Simulation summary

Formula  Space group  Case  Method  Remark  Result
BaAuSn$_3$  I4mm  r2SCAN-optimized geometry  HSE06 + Boltzmann transport with a constant mean free path  not checked against measurements  three-axis-averaged transverse orbital Δρ/ρ(0) at Bℓ = 100 T nm (ℓ the mean free path) 1.2 %; three-axis-averaged transverse orbital Δρ/ρ(0) at Bℓ = 1000 T nm (ℓ the mean free path) 22 %; orbital magnetoresistance with field parallel to current (average of three axes, B times mean free path = 100 T nm) 0.34 %; orbital magnetoresistance with field parallel to current (average of three axes, B times mean free path = 1000 T nm) 3.6 %
two-atom system of uncharged S and Br in free space  -  lowest electronic state found, head-on collision, vs. center-of-mass energy  scalar-relativistic CCSD(T)  not checked against measurements  turning-point distance for a collision energy of 1 eV 1.701 Å; turning-point distance for a collision energy of 3 eV 1.629 Å; turning-point distance for a collision energy of 10 eV 1.478 Å; turning-point distance for a collision energy of 30 eV 1.281 Å; turning-point distance for a collision energy of 100 eV 1.015 Å; turning-point distance for a collision energy of 300 eV 0.749 Å
Σ3 [1-10] (55-1)_1/(117)_2 asymmetric tilt boundary in a bcc W bicrystal  -  -  RPBE  the same calculation in r2SCAN missed its lab check  γ$_{GB}$ 1.786 J/m2
the aqueous equilibrium [TiO(H2O)5]²⁺ + Cl⁻ + H⁺ ⇌ [TiCl(OH)(H2O)4]²⁺ + H2O  -  -  r2SCAN-D4/SMD//B3LYP-D4 with 12 explicit outer waters  not checked against measurements, and ωB97M-V/SMD's mean absolute error on binding constants is 1.8 log units  log K value for the reaction at 25 °C -1.2
CaTiO$_3$ in the perovskite structure with 1 H_i and 1 Ti-site Ga per 8 f.u.  -  space group P1, fully optimized lattice, most stable atomic arrangement found  r2SCAN+rVV10  not checked against measurements  maximum deviation of oxygen from its ideal crystallographic position 0.53 Å; average H–ligand bond length 0.974 Å; minimum H bond distance d$_{min}$ 0.974 Å; effective coordination number (ECN) of hydrogen 1
bixbyite indium oxide  Ia-3  $\mathrm{O_{i}}$, total magnetization (μB): 1 for q = +1, 0 for q = 0  r2SCAN  such barriers missed their lab check, and real ones can be far lower  height of the crossing point above the initial-state minimum in the configuration coordinate diagram, electron capture at q = +1 0.01 eV
the aqueous half-reaction [SnF3(OH)2(H2O)]⁻ + 2 H⁺ + 2 e⁻ ⇌ [SnF3]⁻ + 3 H2O  -  -  PBE0-D3(BJ)/SMD//B3LYP-D4 with 12 explicit outer waters  the method's mean absolute error on like measurements is 0.19 V  standard electrode potential relative to the standard hydrogen electrode (SHE) 0.28 V
rock-salt AlN doped with 16.7 at.% Sc (cation basis)  -  fully relaxed Al$_{40}$Sc$_8$N$_{48}$ supercell, one special quasi-random structure  LDA  -  a 4.097 Å
amorphous HfF$_4$ (a-HfF$_4$)  -  reaction Hf* + 4 F* + HI(g) → Hf vacancy + HfF3I(g) + HF(g) at a top Hf atom (originally bonded to 6 F), in-plane supercell area: 1.39 nm2  rev-vdW-DF2//r2SCAN+rVV10  r2SCAN+rVV10 missed its lab check on which materials etch; one site of one small amorphous model  overall energy of reaction per atom etched 2.59 eV
CN adsorbed on Si-terminated tetragonal WSi2(112)  -  -  rev-vdW-DF2  this method missed its lab check  ΔE$_f$ (vs. CH$_4$(g), NH$_3$(g), H$_2$(g)) 2.28 eV
pristine (010) facet of Pnma NiSi (smallest lattice constant b)  -  surface Ni atom (bonded to 4 Si, and to Cl of the adsorbate; 0.2 Å above the adsorbate-free surface's top heavy atom) beside intact adsorbed SiMe3Cl, surface coverage 0.89 nm⁻²  r2SCAN ΔSCF on r2SCAN+rVV10 geometries  its lab check passed, but had no case like this; the thin slab distorts; the surface is metastable, as it has a lower form; its calibration, in a metal, may not carry over; at best metastable, as a reacted form is lower  BE(Ni 2p3/2) relative to the Fermi edge with single-line experimental calibration 852.85 eV
wurtzite GaN containing 16.7 at.% lanthanum relative to total cations  -  (0001) film, ε$_{xx}$ = ε$_{yy}$ = +2%, single SQS cell (Ga$_{40}$La$_8$N$_{48}$), single ferroelectric domain  PBEsol  the same calculation in r2SCAN+rVV10 missed its lab check  clamped-film piezoelectric coefficient d$_{33}$,f along the film normal 4.91 pm/V
amorphous HfO2 with 6.7 OH per nm²  -  reaction O-H* + HfCp(NMe2)3 → O-Hf(C5H5)(NMe2)2* + HNMe2 (HfCp(NMe2)3 = (cyclopentadienyl)tris(dimethylamido)hafnium) at a full inhibitor layer of hexanethiol (bound by HexSH + OH* → C6H13S* + H2O; 4.2 per nm²), less one molecule per cell,, 1.19 nm² cell  r2SCAN+rVV10  not checked against measurements; a surface atom is drawn up, over an unknown barrier; one patch of a glass that a learned potential made  final-state energy with products adsorbed, relative to reactants at infinite separation 0.29 eV; ΔE, separated reactants → separated products 0.38 eV
amorphous In-Ga oxide (In:Ga = 1:2)  -  O atom (bonded to 1 In and 3 Ga; 3.07 Å from the defect) at interstitial H (charge +1; as a hydroxyl; nearest metals Ga at 2.4 Å, Ga at 2.4 Å, Ga at 2.7 Å, Ga at 2.8 Å and Ga at 3.0 Å)  HSE06 on r2SCAN geometries  such values missed their lab check; a learned potential made the glass; includes a lasting rearrangement of the glass  ¹⁷O NMR quadrupolar coupling parameter C_Q 3.82 MHz
gaseous PbO  -  name: lead monoxide  binary-encounter-Bethe (BEB) theory on Hartree-Fock orbitals with an ωB97M-V threshold  not checked against measurements; its ionization threshold is unsure; too low, as an outer core shell is left out  total ionisation cross section σ$_{ion}$ for 70 eV electrons 5.93 Å²; total ionisation cross section σ$_{ion}$ for 100 eV electrons 5.66 Å²; total ionisation cross section σ$_{ion}$ for 200 eV electrons 4.40 Å²; total ionisation cross section σ$_{ion}$ for 500 eV electrons 2.55 Å²; total ionisation cross section σ$_{ion}$ for 1000 eV electrons 1.54 Å²
wurtzite Al$_{0.75}$Sc$_{0.25}$N alloyed with Ca and Hf at 2.08% and 2.08% of the cation sites, respectively  -  fully relaxed Al$_{34}$Sc$_{12}$HfCaN$_{48}$ supercell, one special quasi-random structure  HSE06  not checked against measurements  a 3.245 Å; unit-cell dimension along the c axis 5.018 Å
bare Mo(110) slab  -  reaction [C4H9S]* + MoO2(acac)2 → acac* + [C4H9S]MoO2(acac) (MoO2(acac)2 = bis(acetylacetonato)dioxomolybdenum) at a full inhibitor layer of butanethiol (bound by BuSH → C4H9S* + ½ H2; 5.9 per nm²), 1.54 nm² supercell, gas pressure 10 Pa  transition-state theory on r2SCAN+rVV10  not checked against measurements; a structure isn't fully relaxed; from a constrained structure, not a true saddle; its electronic state is in doubt; with estimated vibrations  log10 A (s⁻¹), reaction from the adsorbed state, 250 °C 9.4; log10 of the rate constant from the adsorbed state in s⁻¹ at 250 °C -52.1
amorphous In-Ga-Zn oxide (In:Ga:Zn = 4:1:1)  -  O atom (bonded to 3 In and 1 Zn; 3.83 Å from the defect) at an O vacancy (charge 0; the missing O was bonded to 3 In and 1 Zn; nearest metals Zn at 1.9 Å, In at 2.0 Å, In at 2.1 Å, In at 2.3 Å and In at 3.7 Å)  LAK on r2SCAN geometries  such values missed their lab check; a learned potential made the glass; it may ionize in a larger cell  ¹⁷O NMR quadrupolar coupling parameter C_Q -2.70 MHz
gaseous Sn(GeH3)Cl3  -  name: trichloro(germyl)tin  ωB97M-V//ωB97X-D3(BJ)  not checked against measurements  IP_vert 10.56 eV; adiabatic ionization potential 9.80 eV; vertical electron affinity 0.55 eV; adiabatic EA 1.87 eV; anion vertical electron detachment energy (VEDE) 3.43 eV
reduced-density amorphous InGaZnO$_4$ (ρ = 5.24 g cm⁻³)  -  Ga atom (bonded to 4 O; 3.76 Å from the defect) at interstitial H (charge -1; as H on metal; nearest metals Zn at 1.8 Å, In at 1.9 Å, In at 2.8 Å, Ga at 2.8 Å and In at 3.1 Å)  LAK on r2SCAN geometries  such values missed their lab check; a learned potential made the glass; usually not the lowest form at this charge  ⁷¹Ga C_Q -15.0 MHz
bare Cu(111) slab  -  reaction Ru(tmm)(CO)3 → Ru(tmm)(CO)2* + CO* (Ru(tmm)(CO)3 = tricarbonyl(trimethylenemethane)ruthenium) at a full inhibitor layer of 1,3-dimethylimidazol-2-ylidene (bound by IMe → C5H7N2* + ½ H2; 3.4 per nm²), 1.48 nm² periodic slab model  optB88-vdW//r2SCAN+rVV10  not checked against measurements; an unconfirmed saddle  apparent barrier (transition state vs. separated reactants) 1.07 eV; activation energy from the adsorbed state 1.68 eV; increase in TS energy caused by the inhibitor, relative to the uninhibited surface, each at its best site 1.11 eV
Si(100)-2×1 saturated with coadsorbed NH$_2$ and H (one pair per dimer, all NH$_2$ on one side of the row)  -  reaction N-H* + GaMe3 → N-GaMe2* + CH4 (first ligand exchange), computational cell spanning 1.18 nm^2  transition-state theory on HSE06-D3(BJ)//r2SCAN+rVV10  r2SCAN+rVV10 missed its lab check on barriers  lg(r/s⁻¹) per vacant site for reaction from the gas phase at 100 °C and 1 Torr -3.6; lg(r/s⁻¹) per vacant site for reaction from the gas phase at 200 °C and 1 Torr -2.8; lg(r/s⁻¹) per vacant site for reaction from the gas phase at 300 °C and 1 Torr -2.3; lg(r/s⁻¹) per vacant site for reaction from the gas phase at 400 °C and 1 Torr -1.9; log10(k/s⁻¹) from the adsorbed state at 100 °C -2.4; log10(k/s⁻¹) from the adsorbed state at 200 °C 1.1
gaseous C2F2  -  name: difluoroacetylene  B2GP-PLYP-D3(BJ)//ωB97X-D3(BJ)  not checked against measurements  anion vertical electron detachment energy (VEDE) 2.44 eV
amorphous SiO$_2$ with a surface OH density of 4.1 nm⁻²  -  N atom (in a molecule with no bond to the surface; bonded to 2 C; accepting an H bond from O) of intact adsorbed 1,2,4-triazole, surface coverage 0.69 nm⁻²  HSE06 ΔSCF on r2SCAN+rVV10 geometries  not checked against measurements; one small patch, and a learned potential made the glass; the surface is metastable, as it has a lower form  core-level N 1s binding-energy shift (relative to N bonded to 2 C in gaseous triazole) 0.32 eV
Rh adatom on a free-standing 1T-PtSe$_2$ monolayer containing a single top-layer Se vacancy  -  -  r2SCAN+rVV10  this method missed its lab check  relative energy of the permeation transition state (reference: isolated atom) -2.73 eV; energy relative to bulk Rh at the transition state for passing through 3.06 eV; energy relative to an adatom on the pristine sheet at the transition state for passing through 0.21 eV
two-atom system of uncharged H and Cs in free space  -  classical trajectories on the repulsive branch of the lowest potential curve found, at the stated c.m. energy  scalar-relativistic r2SCAN  not checked against measurements  elastic momentum-transfer cross section Q$_m$ at 100 eV 1.40 Å²; elastic momentum-transfer cross section Q$_m$ at 300 eV 0.621 Å²; elastic momentum-transfer cross section Q$_m$ at 1000 eV 0.221 Å²; elastic momentum-transfer cross section Q$_m$ at 3000 eV 0.0715 Å²
monoclinic (P21/c) HfO2 with Sn on 37.5% of the cation sites  -  stress-free, one quasi-random Hf20Sn12O64 cell  r2SCAN+rVV10  the monoclinic phase is strongly distorted  mean net Bader charge of Sn 2.60 e; mean net Bader charge of Hf 2.74 e; mean net Bader charge of O -1.34 e
Ta(HF)NF adsorbed on N-terminated ε-TaN(10-11)  -  -  rev-vdW-DF2  -  d$_{min}$(Ta–N), adsorbate Ta to surface N 1.97 Å; minimum Ta(ads)-Ta(surf) bond distance 2.89 Å; d$_{min}$(N–Ta), adsorbate N to surface Ta 2.12 Å; largest Ta-F bond length inside the adsorbate 2.39 Å; d(F–H) in the adsorbate 1.02 Å; d(Ta–N) in the adsorbate 1.90 Å
low-k organosilicate glass (SiCOH) with a 2:3 CH3:Si ratio (Si$_{27}$C$_{18}$O$_{45}$H$_{54}$ supercell)  -  reaction Si-O + H2 → Si-H + H-O of one molecule with one Si-O bond, scission of a representative 1.61 Å bond, with 4 O around the attacked silicon and 2 Si subtending 145° at the leaving oxygen  PBE0-D3(BJ) on r2SCAN+rVV10 geometries  the same calculation in r2SCAN+rVV10 missed its lab check on reaction energies; the glass is a bond-switching model  energy change on reaction, starting from the free gas and the gas-free glass (negative when favoured) 1.19 eV
reaction Rh(acac)* + O* → Rh(CH3C(O)CHC(CH2)O)* + OH* on Rh(211)  -  acac: acetylacetonate  rev-vdW-DF2  this method puts whole depositions too far uphill  reaction energy with each species adsorbed separately -0.67 eV
cuprous oxide  Pn-3m  $\mathrm{As_{O}}$, chemical potentials referenced to the elemental phases  rev-vdW-DF2 with HSE06 band edges  not converged with the cell's size; not checked against measurements  defect formation energy with E$_F$ halfway between the VBM and CBM 3.12 eV; energetically most favorable charge state, Fermi level halfway between VBM and CBM 0.00 e
vacuum-separated ZrO$_2$ (110) slab containing 8 cation planes and constructed from the non-centrosymmetric orthorhombic structure (space group Pca2_1)  -  polarization along c, HCl adsorbed on both sides, 3 per side per 37 Å² surface cell  r2SCAN+rVV10  not checked against measurements  mean cation–anion bond length in cation layer 1 (numbered from the surface, average of the two faces) 2.229 Å; mean cation–anion bond length in cation layer 2 (numbered from the surface, average of the two faces) 2.150 Å; mean cation–anion bond length in cation layer 3 (numbered from the surface, average of the two faces) 2.144 Å; mean cation–anion bond length in cation layer 4 (numbered from the surface, average of the two faces) 2.142 Å